Calculated properties

crystal & case & functional & remark & isotropic component of the ¹⁷O hyperfine tensor [MHz] & smallest-magnitude ¹⁷O A-tensor principal component [MHz] & principal ¹⁷O hyperfine coupling constant of intermediate magnitude [MHz] & oxygen-17 principal hyperfine parameter A of largest magnitude [MHz] \\
\hline
am-InGaZnO₄ & O atom (neighbours Ga at 1.84 Å (which has 3 O), In at 2.06 Å (5 O), In at 2.11 Å (6 O); 2.64 Å from the defect) at an O vacancy (charge +1; the missing O was bonded to 1 In, 2 Ga and 1 Zn; nearest metals Ga at 1.8 Å, Zn at 2.1 Å, In at 2.3 Å, Ga at 2.3 Å and Ga at 3.4 Å) & r2SCAN meta-GGA & not checked against measurements; a learned potential made the glass; it may ionize in a larger cell; this form is never the stable one in HSE06 & -46.9 & -38.2 & -38.4 & -64.0 \\
amorphous In-Zn oxide (In:Zn = 1:3) & O atom (neighbours Zn at 2.02 Å (which has 4 O), Zn at 2.03 Å (4 O), Zn at 2.10 Å (4 O), Zn at 2.14 Å (4 O), Zn at 2.29 Å (5 O); H at 2.13 Å; 2.13 Å from the defect) at interstitial H (charge 0; as H on metal; nearest metals Zn at 1.7 Å, Zn at 2.0 Å, Zn at 2.0 Å, Zn at 2.7 Å and Zn at 3.1 Å) & HSE06 on r2SCAN geometries & a learned potential made the glass; the structure isn't a minimum in HSE06; this form is never the stable one in HSE06 & -43.0 & -11.0 & -12.0 & -106 \\
amorphous oxide of Ga and Zn in the atomic ratio 2:1 & O atom (neighbours Ga at 1.83 Å (which has 3 O), Zn at 2.10 Å (4 O), Ga at 2.11 Å (5 O), Zn at 2.11 Å (4 O); 3.21 Å from the defect) at an O vacancy (charge +1; the missing O was bonded to 3 Ga; nearest metals Ga at 1.5 Å, Ga at 2.0 Å, Ga at 2.9 Å, Zn at 3.4 Å and Ga at 3.5 Å) & HSE06 on r2SCAN geometries & not checked against measurements; a learned potential made the glass; this form is never the stable one in HSE06 & -34.9 & -15.8 & -15.8 & -73.1 \\
amorphous oxide with a metal composition of In:Ga:Zn = 1:3:2 & O atom (neighbours Ga at 1.88 Å (which has 4 O), Zn at 1.95 Å (4 O), Zn at 2.13 Å (5 O), Zn at 2.25 Å (5 O); 2.31 Å from the defect) at interstitial H (charge 0; as H on metal; nearest metals Zn at 1.7 Å, Ga at 2.8 Å, Ga at 2.8 Å, Zn at 3.0 Å and Zn at 3.1 Å) & r2SCAN meta-GGA & a learned potential made the glass; the structure isn't a minimum in HSE06; this form is never the stable one in HSE06 & -57.0 & -29.0 & -29.0 & -112 \\
amorphous In-Ga oxide (In:Ga = 1:5) & O atom (neighbours Ga at 1.88 Å (which has 4 O), Ga at 1.92 Å (3 O), Ga at 1.96 Å (5 O); 2.39 Å from the defect) at an O vacancy (charge +1; the missing O was bonded to 1 In and 2 Ga; nearest metals Ga at 1.5 Å, Ga at 2.5 Å, In at 2.6 Å, In at 3.4 Å and Ga at 3.6 Å) & r2SCAN meta-GGA & not checked against measurements; a learned potential made the glass; this form is never the stable one in HSE06 & -82.0 & -71.0 & -72.0 & -103 \\
amorphous oxide of In and Ga in the atomic ratio 3:1 & O atom (neighbours Ga at 1.80 Å (which has 3 O), In at 2.20 Å (6 O), In at 2.22 Å (6 O); 2.91 Å from the defect) at an O vacancy (charge +1; the missing O was bonded to 1 In and 2 Ga; nearest metals Ga at 1.7 Å, In at 2.1 Å, Ga at 2.4 Å, Ga at 2.7 Å and Ga at 3.5 Å) & HSE06 on r2SCAN geometries & not checked against measurements; a learned potential made the glass; this form is never the stable one in HSE06 & -47.4 & -26.4 & -27.2 & -88.6 \\
amorphous In-Ga-Zn oxide (In:Ga:Zn = 2:3:1) & O atom (neighbours Ga at 1.83 Å (which has 4 O), Ga at 1.84 Å (3 O), Zn at 1.96 Å (4 O); 2.39 Å from the defect) at an O vacancy (charge +1; the missing O was bonded to 2 In and 1 Ga; nearest metals Ga at 1.6 Å, In at 2.5 Å, In at 2.6 Å, Zn at 2.9 Å and Ga at 2.9 Å) & LAK on r2SCAN geometries & not checked against measurements; a learned potential made the glass; this form is never the stable one in HSE06 & -90.0 & -81.0 & -82.0 & -108 \\
amorphous oxide of In and Zn in the atomic ratio 1:1 & O atom (neighbours In at 2.13 Å (which has 5 O), In at 2.14 Å (6 O), In at 2.18 Å (4 O), Zn at 2.23 Å (4 O); 2.82 Å from the defect) at an O vacancy (charge +1; the missing O was bonded to 3 In and 1 Zn; nearest metals In at 2.1 Å, In at 2.5 Å, Zn at 2.6 Å, In at 2.9 Å and Zn at 3.4 Å) & HSE06 on r2SCAN geometries & not checked against measurements; a learned potential made the glass; it may ionize in a larger cell; this form is never the stable one in HSE06 & -71.7 & -60.5 & -60.8 & -93.8 \\
amorphous oxide with a metal composition of In:Ga:Zn = 1:1:2 & O atom (neighbours Zn at 1.84 Å (which has 3 O), Zn at 1.97 Å (4 O), Zn at 1.98 Å (5 O); 3.31 Å from the defect) at an O vacancy (charge +1; the missing O was bonded to 2 In and 2 Zn; nearest metals Zn at 2.0 Å, In at 2.1 Å, In at 2.3 Å, Zn at 2.4 Å and In at 3.2 Å) & r2SCAN meta-GGA & not checked against measurements; a learned potential made the glass; this form is never the stable one in HSE06 & -26.3 & -16.3 & -16.6 & -46.0 \\
amorphous oxide of Ga and Zn in the atomic ratio 5:1 & O atom (neighbours Ga at 1.84 Å (which has 4 O), Ga at 1.91 Å (4 O), Zn at 2.15 Å (4 O); 1.6 Å from the defect) at an O vacancy (charge +1; the missing O was bonded to 3 Ga; nearest metals Ga at 1.6 Å, Ga at 2.0 Å, Ga at 2.1 Å, Zn at 3.1 Å and Ga at 3.1 Å) & HSE06 on r2SCAN geometries & not checked against measurements; a learned potential made the glass; this form is never the stable one in HSE06 & -52.2 & -42.5 & -42.9 & -71.2 \\
amorphous oxide of In and Ga in the atomic ratio 2:1 & O atom (neighbours In at 2.17 Å (which has 5 O), In at 2.18 Å (6 O), In at 2.22 Å (5 O), In at 2.29 Å (6 O); 3.82 Å from the defect) at an O vacancy holding one H (charge 0; as H on metal; the missing O was bonded to 2 In and 1 Ga; nearest metals In at 1.9 Å, In at 2.0 Å, Ga at 2.7 Å, In at 3.4 Å and In at 3.6 Å) & r2SCAN meta-GGA & not checked against measurements; a learned potential made the glass; it may ionize in a larger cell; this form is never the stable one in HSE06 & -56.9 & -44.3 & -44.8 & -81.6 \\
am-Ga₂O₃ & O atom (neighbours Ga at 1.82 Å (which has 4 O), Ga at 1.83 Å (4 O); H at 2.03 Å; 2.03 Å from the defect) with the most spin in its sphere at interstitial H (charge 0; as H on metal; nearest metals Ga at 1.8 Å, Ga at 2.2 Å, Ga at 2.6 Å, Ga at 2.8 Å and Ga at 3.4 Å) & HSE06 on r2SCAN geometries & a learned potential made the glass; this form is never the stable one in HSE06 & -26.0 & 39.0 & 40.0 & -156 \\
amorphous oxide with a metal composition of In:Ga:Zn = 3:2:1 & O atom (neighbours Zn at 1.93 Å (which has 4 O), Zn at 2.00 Å (4 O), In at 2.15 Å (6 O), In at 2.37 Å (6 O); H at 2.27 Å; 2.28 Å from the defect) at interstitial H (charge 0; as H on metal; nearest metals Zn at 1.7 Å, Ga at 2.5 Å, In at 2.8 Å, Ga at 2.9 Å and In at 2.9 Å) & HSE06 on r2SCAN geometries & a learned potential made the glass; this form is never the stable one in HSE06 & -54.0 & -13.0 & -13.0 & -135 \\
amorphous oxide of Ga and Zn in the atomic ratio 1:1 & O atom (neighbours Ga at 1.92 Å (which has 4 O), Ga at 1.96 Å (3 O), Zn at 1.97 Å (4 O), Zn at 2.07 Å (4 O); 3.31 Å from the defect) at an O vacancy (charge +1; the missing O was bonded to 2 Ga and 1 Zn; nearest metals Ga at 1.9 Å, Zn at 1.9 Å, Ga at 2.5 Å, Zn at 3.0 Å and Ga at 3.4 Å) & HSE06 on r2SCAN geometries & not checked against measurements; a learned potential made the glass; this form is never the stable one in HSE06 & -57.5 & -46.8 & -47.2 & -78.4 \\
amorphous oxide of In and Zn in the atomic ratio 1:2 & O atom (neighbours Zn at 1.97 Å (which has 4 O), Zn at 2.14 Å (4 O), In at 2.25 Å (6 O), In at 2.34 Å (5 O), In at 2.62 Å (6 O); 2.53 Å from the defect) at interstitial H (charge 0; as H on metal; nearest metals Zn at 1.8 Å, Zn at 2.0 Å, In at 2.2 Å, Zn at 3.1 Å and Zn at 3.1 Å) & LAK on r2SCAN geometries & a learned potential made the glass; the structure isn't a minimum in HSE06; this form is never the stable one in HSE06 & -20.5 & -6.4 & -6.8 & -48.3 \\
amorphous oxide with a metal composition of In:Ga:Zn = 3:1:2 & O atom (neighbours Ga at 1.86 Å (which has 4 O), Zn at 1.87 Å (4 O), In at 2.16 Å (5 O); 3.18 Å from the defect) at an O vacancy (charge +1; the missing O was bonded to 1 In and 2 Zn; nearest metals In at 2.0 Å, Zn at 2.1 Å, Zn at 2.2 Å, In at 3.3 Å and Ga at 3.5 Å) & r2SCAN meta-GGA & not checked against measurements; a learned potential made the glass; this form is never the stable one in HSE06 & -43.5 & -28.8 & -28.9 & -72.9 \\
amorphous Ga-Zn oxide (Ga:Zn = 1:2) & O atom (neighbours Ga at 1.88 Å (which has 4 O), Ga at 1.93 Å (5 O), Zn at 1.97 Å (3 O); 3.16 Å from the defect) at an O vacancy (charge +1; the missing O was bonded to 4 Zn; nearest metals Zn at 1.7 Å, Zn at 1.7 Å, Zn at 2.2 Å, Zn at 3.2 Å and Zn at 3.3 Å) & HSE06 on r2SCAN geometries & not checked against measurements; a learned potential made the glass; the structure isn't a minimum in HSE06; this form is never the stable one in HSE06 & -43.5 & -35.9 & -36.4 & -58.2 \\
amorphous oxide of In and Zn in the atomic ratio 2:1 & O atom (neighbours In at 2.19 Å (which has 6 O), Zn at 2.21 Å (4 O), In at 2.24 Å (5 O), In at 2.27 Å (6 O), In at 2.41 Å (4 O); 2.98 Å from the defect) at an O vacancy (charge +1; the missing O was bonded to 3 In and 1 Zn; nearest metals In at 1.8 Å, In at 2.2 Å, Zn at 2.2 Å, In at 2.8 Å and In at 3.6 Å) & LAK on r2SCAN geometries & not checked against measurements; a learned potential made the glass; it may ionize in a larger cell; this form is never the stable one in HSE06 & -73.0 & -62.0 & -62.0 & -94.0 \\
amorphous oxide of In and Ga in the atomic ratio 1:1 & O atom (neighbours Ga at 1.87 Å (which has 3 O), Ga at 1.94 Å (4 O), In at 2.04 Å (4 O); 2.58 Å from the defect) at an O vacancy (charge +1; the missing O was bonded to 1 In and 2 Ga; nearest metals Ga at 1.8 Å, Ga at 1.9 Å, In at 2.3 Å, In at 3.5 Å and Ga at 3.6 Å) & LAK on r2SCAN geometries & not checked against measurements; a learned potential made the glass; this form is never the stable one in HSE06 & -58.7 & -46.8 & -47.0 & -82.4 \\
amorphous oxide of In and Ga in the atomic ratio 1:2 & O atom (neighbours Ga at 1.82 Å (which has 4 O), Ga at 1.88 Å (4 O), In at 2.15 Å (4 O); 2.83 Å from the defect) at an O vacancy (charge +1; the missing O was bonded to 1 In and 3 Ga; nearest metals Ga at 2.1 Å, In at 2.1 Å, Ga at 2.2 Å, Ga at 2.4 Å and Ga at 3.2 Å) & HSE06 on r2SCAN geometries & not checked against measurements; a learned potential made the glass; it may ionize in a larger cell; this form is never the stable one in HSE06 & -106 & -96.0 & -96.0 & -126 \\
amorphous oxide with a metal composition of In:Ga:Zn = 2:1:1 & O atom (neighbours Zn at 1.97 Å (which has 4 O), In at 2.26 Å (5 O), In at 2.26 Å (4 O), In at 2.27 Å (6 O); 3.41 Å from the defect) at an O vacancy (charge +1; the missing O was bonded to 2 In and 1 Ga; nearest metals In at 1.9 Å, Ga at 2.2 Å, In at 2.2 Å, Zn at 3.8 Å and In at 3.9 Å) & r2SCAN meta-GGA & not checked against measurements; a learned potential made the glass; this form is never the stable one in HSE06 & -26.3 & -16.5 & -16.6 & -45.8 \\